Calculated properties

compound; space group; system; method; remark; result
bimolecular oxidative-addition reaction between Pt(CH3)2(CO)2(g) and NH3(g) producing PtH(CH3)2(NH2)(CO)2(g); -; -; PW6B95-D3(BJ)//ωB97X-D3(BJ); the same calculation in ωB97M-V missed its lab check on activation energies; activation enthalpy at 298 K (from separated reactants, singlet path) 281.3 kJ/mol
H-transfer step from adsorbed CH2CHCHCO to the Rh(111) surface, CH2CHCHCO* → CHCHCHCO* + H*; -; -; rev-vdW-DF2; not checked against measurements; reaction energy (each species adsorbed separately) 0.03 eV
Ga2O3 in non-crystalline form; -; one H2O molecule, at rest in the lowest-energy site of one cell, centered 2.24 Å from the nearest atom of the pristine glass, shortest contact H–O 1.68 Å; r²SCAN+rVV10; "a learned potential made the glass; for the intact gas, which may also react with the glass"; "harmonic wavenumber of the guest with the glass held still (highest mode) 3390 cm-1; harmonic wavenumber of the guest with the glass held still (2nd highest mode) 3330 cm-1; harmonic wavenumber of the guest with the glass held still (3rd highest mode) 1610 cm-1; harmonic wavenumber of the guest with the glass held still (4th highest mode) 780 cm-1; harmonic wavenumber of the guest with the glass held still (5th highest mode) 690 cm-1; harmonic wavenumber of the guest with the glass held still (6th highest mode) 600 cm-1"
gas-phase dissociation Si(vinyl)Cl3⁻ → Si(vinyl)Cl2 + Cl⁻; -; -; ωB97M-V//ωB97X-D3(BJ); not checked against measurements; dissociation energy at 0 K 1.55 eV
β-Si3N4(0001) with 6.0 NH2 and 6.0 NH per nm²; -; band of the antisymmetric N-H stretch of weakly hydrogen-bonded NH2 bonded to Si (one mode per cell) at the reacting site after the step N-H* + SiMe2(NMe2)2 → N-SiMe2(NMe2)* + HNMe2, 1.5 nm² cell; rev-vdW-DF2; "not checked against measurements; the product may have lower forms"; infrared intensity (per cell, field normal to the surface) 9.7 km/mol
bare WC(0001), ending in W; -; "reaction Ru(EtCp)2 → C14H17Ru* + H* (by C-H scission; Ru(EtCp)2 = bis(ethylcyclopentadienyl)ruthenium) at a full inhibitor layer of aniline (bound by aniline → C6H6N* + ½ H2; 3.4 per nm²), less one molecule per cell,, A = 0.88 nm² per cell"; r²SCAN+rVV10; -; "reacting C-H distance at the transition state 1.54 Å; reacting H-W distance at the transition state 1.80 Å; reacting C-W distance at the transition state 2.31 Å"
Al(CH3)2* + TaF5* -> Al(CH3)2F* + TaF4* on Al-terminated Al3Ta (110); -; -; harmonic transition-state theory on r²SCAN+rVV10//rev-vdW-DF2; the same calculation in rev-vdW-DF2 missed its lab check on barriers; "log10 of the forward rate constant in s⁻¹ (200 °C, per site at unit coverages) 12.6; log10 of the forward rate constant in s⁻¹ (300 °C, per site at unit coverages) 12.5; log10 of the forward rate constant in s⁻¹ (400 °C, per site at unit coverages) 12.5; log10 of the backward rate constant in s⁻¹ (300 °C, per site at unit coverages) 5.6"
HfZrO4; Pc; H_i-Ti_Hf complex, polar orthorhombic phase, Hf and Zr in alternate (001) planes, charge +1, C1 symmetry, local vibrational mode: the highest of 2, mainly a stretch of O-H; PBEsol at r²SCAN's lattice; -; harmonic wavenumber 3437 cm-1